{"formula": "GaYN₂", "sg": "P-4m2, tetragonal", "xc": "LDA", "mean electron mass [m_e]": 0.22}